* amorphous Ga-Zn mixed oxide with a molar Ga-to-Zn ratio of 5:1, metal with a share of the trapped electrons at interstitial H (charge -1; with two electrons trapped on metals): r2SCAN ΔSCF (remark: not checked against measurements; a learned potential made the glass; without the cell's charged background, about 0.2 eV higher per unit of positive charge; some sites may ionize in a larger cell; some sites aren't minima in HSE06; most sites include a lasting rearrangement of the glass) Ga 2p binding energy minus its mean value in the defect-free film (averaged over 57 Ga sites) -0.51 eV, Ga 2p CLS (min. of 57 Ga sites, site BE minus average Ga BE in the defect-free film) -1.24 eV, ΔBE(Ga 2p) relative to the Ga mean in the defect-free film (max of 57 Ga sites) 0.06 eV, avg. ΔBE(Ga 2p) (49 sites bonded to 3 O, vs. mean Ga BE of the defect-free film) -0.51 eV, avg. ΔBE(Ga 2p) (8 sites bonded to 4 O, vs. mean Ga BE of the defect-free film) -0.54 eV